At the rev-vdW-DF2//r2SCAN+rVV10 level, the reaction O-H* + Ti(C5Me5)(OMe)3 → O-Ti(C5Me5)(OMe)2* + MeOH (first ligand exchange) on hydroxylated TiO2 (anatase) (001), 4.7 terminal OH/nm^2 (slab model with a 1.28 nm² lateral cell) (remark: not checked against measurements) shows an adsorption energy before reaction (negative if bound) of -1.22 eV, a net reaction energy including product desorption, from separated reactants to separated products of -0.37 eV, a reaction energy ΔE, separated reactants → separated products, at the most favorable site found of -0.80 eV, a reaction energy ΔE, separated reactants → adsorbed products (before desorption) of -0.84 eV and an energy cost of desorbing the gaseous product from the surface of 0.47 eV.
At the rev-vdW-DF2 level, the elementary step HCOOH* → HCOO* + H* on the Ir(111) surface precovered by 2.5 Me-amd nm⁻² (1.61 nm² cell, Me-amd: N,N'-dimethylacetamidinate) (remark: not checked against measurements) shows a ΔE of reaction with adsorbates at infinite separation of -0.49 eV.
At the r2SCAN on r2SCAN+rVV10 geometries level, the reaction Ge-Se + HF → Ge-F + H-Se of one molecule with one Ge-Se bond in GeSe2 glass (average of 3 typical bonds) (remark: the same calculation in r2SCAN+rVV10 missed its lab check on reaction energies; a learned potential made the glass; at some sites it includes a lasting rearrangement of the glass) shows an energy change on reaction, starting from the free gas and the gas-free glass (negative when favoured) of 0.41 eV.
According to binary-encounter-Bethe (BEB) theory on Hartree-Fock orbitals with an ωB97M-V threshold, gaseous InF3(CO) (name: carbonyltrifluoroindium) (remark: this method missed its lab check) has a maximum total electron ionization cross section σ_max of 8.77 Å².
At the HISS level, interstitial H in a non-crystalline In-Hf-Zn mixed oxide (In:Hf:Zn = 3:1:2 by moles of metal) (remark: a learned potential made the glass; not checked against measurements) shows a site-to-site spread (1σ) in the (+1/-1) defect level with only the hydride included in charge state -1 of 0.23 eV.
According to r2SCAN+rVV10, the etch step (*O)3SiF + HF(g) → (*O)2SiF2 + *OH (HF breaking the Si-O back bond; once the site has reacted with 1 HF) on bare α-quartz SiO2(0001) closed by siloxane bridges (simulation box with 1.44 nm² in-plane area) has a r(Si–F) (newly formed bond, product) of 1.57 Å and a r(O–H) (newly formed bond, product) of 0.96 Å.
At the G0W0@ωB97X-D3(BJ)//ωB97X-D3(BJ) level, gaseous WF5(OiPr) (name: pentafluoro(isopropoxo)tungsten) (remark: not checked against measurements) shows an ionisation energy of occupied level 13, counted from the highest, degenerate levels grouped of 17.5 eV, an ionisation energy of occupied level 14, counted from the highest, degenerate levels grouped of 17.7 eV, an ionisation energy of occupied level 15, counted from the highest, degenerate levels grouped of 18.3 eV, an ionisation energy of occupied level 16, counted from the highest, degenerate levels grouped of 18.6 eV, an ionisation energy of occupied level 17, counted from the highest, degenerate levels grouped of 20.9 eV and an ionisation energy of occupied level 18, counted from the highest, degenerate levels grouped of 23.5 eV.
According to LAK on r2SCAN geometries, an O atom (bonded to 3 In and 1 Zn; 2.95 Å from the defect) at an O vacancy holding one H (charge +1; as H on metal; the missing O was bonded to 1 Ga and 3 Zn; nearest metals Ga at 1.8 Å, Zn at 2.1 Å, Zn at 2.4 Å, Zn at 2.5 Å and In at 3.2 Å) in In-Ga-Zn oxide (amorphous, 3:2:1 metal atomic ratio) (remark: such values missed their lab check; a learned potential made the glass; the sign means little, as η is near 1) has a C_Q(¹⁷O) of 1.84 MHz.
According to transition-state theory on PBEsol with r2SCAN+rVV10's prefactor, a single Ag adatom at a triangular-microfacet step edge (B step) on the (0001) face of Re (remark: the same calculation in r2SCAN+rVV10 missed its lab check on barriers) has a per-path rate constant for adatom hopping on the terrace at 25 °C of 2.4e+10 s⁻¹ and a per-path rate constant for adatom hopping on the terrace at 100 °C of 5.4e+10 s⁻¹.
At the r²SCAN level, Cd on Si's site in Ni3Si [Pm-3m] (remark: not checked against measurements) shows a solution energy of Cd relative to bulk Cd and bulk Si of 2.75 eV.
At the PBEsol ΔSCF on r2SCAN+rVV10 geometries level, a surface Al atom (bonded to 3 N, and to N of the adsorbate; level with the adsorbate-free surface's top heavy atom) beside intact adsorbed Hf(NEtMe)4 on bare AlN(10-10) (coverage 0.59 per nm²) (remark: its lab check passed, but had no case like this; partly dissociated, with a bond stretched by over 18%; at best metastable, as a reacted form is lower) shows an Al 2p3/2 BE shift from the substrate signal of 0.46 eV.
According to B3LYP-D4/C-PCM with 12 explicit outer waters, the aqueous [Co(C5H7O2)(OH)(H2O)3]⁺ ion (octahedral, singlet, ligand bound by 2 carbonyl O; ligand, in any protonation state: acetylacetonate) has an average of the Co–O(C=O) bond lengths of 1.870 Å, a mean Co–OH bond distance of 1.876 Å, a mean cobalt–oxygen distance for inner-sphere water ligands of 1.966 Å, a number of H-bonds donated to outer-shell waters of 7 and a number of H-bonds accepted from outer-shell waters of 4.
According to r2SCAN on r2SCAN+rVV10 geometries, a surface O atom (bonded to Si, and to B of the adsorbate; accepting 2 H bonds from N; 0.1 Å below the adsorbate-free surface's top heavy atom) beside intact adsorbed BCl3 on Si3N4(0001) (β phase, OH: 6.0 nm⁻², NH: 6.0 nm⁻²) (surface coverage 0.67 nm⁻²) (remark: the surface is metastable, as it has a lower form; a bond of the surface opens) has an initial-state Bader charge of O (no core hole) of -1.63 e and a Bader charge on core-ionised O, counting the hole's positive charge of -0.95 e.
According to ωB97M-V/SMD//B3LYP-D4, the aqueous reaction SiH2(NH2)2 + H2O2 → SiH(OH)(NH2)2 + H2O (undissociated molecules at 1 mol/L in pure water, no explicit solvent) (remark: checked against only a few measurements) has a ΔG of reaction (25 °C) of -446.3 kJ/mol and an electronic reaction energy of -464.7 kJ/mol.
At the r2SCAN+rVV10 level, a surface Cu atom (bonded to H and 9 Cu; level with the adsorbate-free surface's top heavy atom; one of 3 alike) beside reacted SiH3(OH) (split into H3OSi (on Cu) and H (on Cu)) on bare Cu(111) (coverage 1.14 per nm²) (remark: other products may be lower) shows a copper–hydrogen bond length of 1.73 Å, a lower end of the Cu–Cu bond-length range of 2.50 Å and a max. Cu-Cu bond distance of 2.56 Å.
According to r2SCAN-D4/SMD//B3LYP-D4, the wet-etch step in which aqueous H3PO4 breaks the In-O bond of In(OH)2(H2O)-OGa(OH)2(H2O) (cluster model of an IGZO- or ITO-type oxide of In, Ga, Zn or Sn) (3 extra explicit H2O, [etchant] = 1 M, incoming ligand coordinates to the metal first) (remark: this method missed its lab check; includes the metal's uptake of water; the metal may hold too few waters; forms with a further bridge, which can be much lower, were left out) has a ΔG of the intermediate vs. separated reactants (bond intact, new ligand other than H2O on the metal, 25 °C) of -111.2 kJ/mol, a ΔG of TS2 vs. separated reactants (In–O cleavage, 25 °C) of -72.8 kJ/mol and a product-complex free energy at 25 °C, referenced to the free reactants of -105.0 kJ/mol.
According to rev-vdW-DF2, a bilayer of SnSSe (S-Sn-Se from the bottom) on HfSe2 in AbC AcB stacking (sites lettered from the bottom, anions in capitals, strained to a common lattice) (remark: not checked against measurements; rough, as the gap is nearly or fully closed) has a calculated VBM–CBM gap of 0.1 eV.
According to HISS, Ge on Si's site near the interface of SiO2 on Si0.75Ge0.25(110) strained to Si (2.0 Å into the amorphous SiO2 from interface 1, at a site bonded to 4 O, Fermi level at the VBM of Si0.75Ge0.25, against Ge and Si) (remark: one site in one model; not checked against measurements) has a formation energy (q = 0) of 3.70 eV.
At the ωB97M-V/C-PCM//B3LYP-D4 level, Si–O bond cleavage in the silicon oxynitride cluster model Si(OH)3-OSi(NH2)3 by H3PO4 in aqueous solution (3 added explicit waters, c(etchant) = 1 mol/L, along the associative path) (remark: this method missed its lab check) shows a maximum Gibbs energy rise from the reactants or any minimum to a later transition state at 25 °C of 71.1 kJ/mol and a log10 of the pseudo-first-order Eyring rate constant per bond in s⁻¹ at 25 °C and 1 mol/L etchant of 0.3.
At the HSE06 level, La on Hf's site next to a vacancy of O in monoclinic HfO2 [P21/c] (in its lowest form at each charge) (remark: the supercell may bias an open shell's anisotropy; not checked against measurements) shows an ε(0/-1) − E_VBM at ΔV/V = -1.5% (hydrostatic) of 4.636 eV, an ε(0/-1) − E_VBM at ΔV/V = +1.5% (hydrostatic) of 4.573 eV, an ε(0/-1) − E_VBM at -2% biaxial (001) strain of 4.727 eV, an ε(0/-1) − E_VBM at +2% biaxial (001) strain of 4.515 eV, a CTL (0/-1) referenced to the valence band edge at -1% strain, uniaxial loading along [100] of 4.639 eV and a CTL (0/-1) referenced to the valence band edge at +1% strain, uniaxial loading along [100] of 4.554 eV.
According to r²SCAN, hexagonal CdSe [P63mc, No. 186] (B4 structure, fully relaxed (pure) shear in the (0001)[2-1-10] system) has a shear modulus G at small strain of 12.9 GPa.
At the r²SCAN level, cubic PtAl2 [Fm-3m, No. 225] (fluorite structure, [100] tension superimposed on a constant hydrostatic tension of 2 GPa, other stress components relaxed, stress and strain relative to the hydrostatic state) (remark: past the first instability in r2SCAN) shows a transverse strain perpendicular to the loading direction and to [010] at 55% tensile strain of -11.9 %, a transverse strain perpendicular to the loading direction and to [010] at 57.5% tensile strain of -12.1 % and a transverse strain perpendicular to the loading direction and to [010] at 60% tensile strain of -12.3 %.
According to PBE0-D3(BJ) on a saddle from the learned potential OrbMol-v2, RhH(CO)4 + PH3 → Rh(PH2)(CO)4 + H2 (gas-phase protonolysis) (remark: not checked against measurements; DFT didn't confirm this saddle) has an electronic energy change from the separated reactants to the transition structure on the singlet potential energy surface of 295.2 kJ/mol.
At the r²SCAN level, near-interface V_O in a HfO2/SiO2/Si(110) heterostructure (0.2 Å into the amorphous SiO2 from interface 1, the upper (110) face of Si against SiO2, at a site bonded to 2 Si, Fermi level at the VBM of Si, against O2 molecules) (remark: one site in one model; not converged with the cell's size; not checked against measurements) shows a formation energy (q = +2) of 7.16 eV and a formation energy (q = -2) of 8.25 eV.
According to r2SCAN+rVV10, the band of the Si-O stretch of O bonded to two Ga and Si (one mode per cell) at the reacting site after the step SiMe3(NMe2) → SiMe3* + NMe2* on bare β-Ga2O3(010) (1.4 nm² cell) (remark: such values missed their lab check in r2SCAN+rVV10; the product may have lower forms) has a harmonic wavenumber of 783 1/cm.
At the r2SCAN ΔSCF on r2SCAN+rVV10 geometries level, a surface O atom (bonded to In, and to C of the adsorbate; 1.0 Å above the adsorbate-free surface's top heavy atom) beside intact adsorbed HCOOH on clean (111) facet of bixbyite-structured In2O3 (surface coverage 0.56 nm⁻²) (remark: at best metastable, as a reacted form is lower; a bond of the surface opens) shows an O 1s binding energy (referenced to the vacuum level of the adsorbate-free surface, calibrated to one measured line) of 535.46 eV, an O 1s BE shift from the substrate signal of 0.52 eV, an initial-state O 1s chemical shift referenced to the substrate signal of -0.71 eV and a final-state relaxation term in BE(O 1s) − BE(substrate O 1s) of 1.23 eV.
At the HSE06 on r2SCAN geometries level, β-Ga2O3 (C2/m) with Te on 4.17% of the Ga sites (1.6×10²¹ cm⁻³) (periodic array of neutral dopants, site beside 6 O, at the undoped r2SCAN lattice, site symmetry m, no spin-orbit coupling) (remark: not checked against measurements; another form is close in energy, and other methods may prefer it; one dopant per cell can't show mixed charge states) shows a number of free carriers per dopant atom in the host bands of 0.00.
According to HSE06 on r2SCAN+rVV10 geometries, neodymium-doped ZrO2, monoclinic P21/c polymorph, 6.25% cation-site substitution, 1.56% of O sites vacant as compensation (epitaxially strained to the (111) plane of the polar phase at +2% biaxial strain, in its own lowest-energy orientation, single Zr30Nd2O63 SQS) (remark: not checked against measurements; 4f levels left out) has a calculated VBM–CBM gap (counting any defect levels) of 5.0 eV.
According to rev-vdW-DF2//r2SCAN+rVV10, the reaction Ga* + 3 F* + 3 Zn(C2H5)2(g) → Ga vacancy + Ga(C2H5)3(g) + 3 ZnF(C2H5)(g) at a top Ga atom (originally bonded to 5 F) on amorphous GaF3 (1.39 nm² cell) (remark: r2SCAN+rVV10 missed its lab check on which materials etch; one site of one small amorphous model) has an energy change of the overall reaction per etched atom of 1.64 eV.
According to PBE0-D3(BJ)//ωB97X-D3(BJ), the gas-phase ligand exchange Cu(acac)2 + Si2H6 → CuH(acac) + CH3C(O)CHC(CH3)OSiH2SiH3 (acac: acetylacetonate) (remark: not checked against measurements) has a reaction enthalpy ΔHr (298 K) of 119.2 kJ/mol.
According to DD-RSH-CAM, F at the Te position in alpha-MoTe2 (remark: this method missed its lab check) has a transition level ε(+1/0) measured from the VBM of 0.44 eV and a transition level ε(+1/0) measured down from the CBM of 0.70 eV.
According to HSE06 on r2SCAN+rVV10 geometries, La- and Cl-doped o-ZrO2 (Pca2₁), La on 3.12% of cation sites and Cl on 1.56% of anion sites (at zero stress, one Zr31LaO63Cl SQS realization, spatially uniform switching, roles of polar and spacer layers exchanged) (remark: the band's highest image may be no saddle; another path to the same state is lower) has a calculated VBM–CBM gap (at the transition state) of 5.7 eV.